Simulation summary

We ran PBEsol on r2SCAN+rVV10 geometries on Ge-substituted perovskite SrZrO3 (1 Ge on Zr sites per 8 formula units) (space group P-1, zero stress, pseudocubic axes with a ≤ b ≤ c) (remark: not checked against measurements) and found that its average BEC of Ge along a is 4.86 e, its average Born effective charge of Ge along the b axis is 4.84 e, its mean Ge Born charge Z* parallel to the c axis is 4.88 e, its average BEC of O along a is -2.75 e, its average Born effective charge of O along the b axis is -2.76 e and its mean O Born charge Z* parallel to the c axis is -2.76 e.